Simulation summary

Formula; Case; Method; Remark; Result
clean Si(001)-(2×1) surface; reaction Si3H8(g) → SiH(SiH3)2* + H* (dissociative adsorption) at the two atoms of one dimer (bare Si and bare Si), 2.36 nm² surface cell; rev-vdW-DF2//r2SCAN+rVV10; r2SCAN+rVV10 missed its lab check on barriers; "activation barrier from the adsorbed state 0.35 eV; transition-state energy relative to the separated reactants -0.43 eV; backward reaction barrier 2.07 eV; overall energy barrier (largest rise from any state to a later one) 0.35 eV"
hydroxylated α-cristobalite SiO2(101) with 4.9 single silanols per nm²; reaction O-H* + Si(nPr)Cl3 → O-Si(nPr)Cl2* + HCl (first ligand exchange), 1.63 nm² surface cell; HSE06-D3(BJ)//r2SCAN+rVV10; "r2SCAN+rVV10 missed its lab check on barriers; a higher saddle may lie on the way"; "activation barrier from the adsorbed state 0.84 eV; transition-state energy relative to the separated reactants 0.13 eV; ΔE‡_rev (adsorbed products) 1.21 eV; overall reaction barrier, maximum energy rise from any state to a subsequent state, including product desorption 0.84 eV"